amorphous 5:1:3 indium-gallium-zinc oxide, Zn atom (bonded to 4 O; 3.52 Å from the defect) at an O vacancy (charge 0; the missing O was bonded to 3 In and 1 Zn; nearest metals Zn at 1.7 Å, In at 2.0 Å, In at 2.2 Å, In at 2.8 Å and Zn at 3.0 Å) | r2SCAN (remark: not checked against measurements; a learned potential made the glass; it may ionize in a larger cell; with the core hole its sign may differ) | Zn 1s BE shift (initial state only) vs. mean Zn BE of the defect-free film -0.20 eV | initial-state ΔBE(Zn 1s) vs. the same atom without the defect 0.05 eV